Calculated properties

| crystal | symmetry | method | result |
|---|---|---|---|
| Na$_3$Np$_2$Se$_6$Y | C2/m | r2SCAN+rVV10 | electron effective mass m* 0.45 mₑ |
| CsGaO$_8$S$_2$ | P$\bar{3}$ | r2SCAN shifted to the HSE06 gap | long-wavelength refractive index 1.59; high-frequency relative permittivity 2.54; index of refraction at 589 nm 1.60; Δn(λ → ∞) 0.009; optical anisotropy Δn (589 nm) 0.010; Abbe number (ν$_d$) 78 |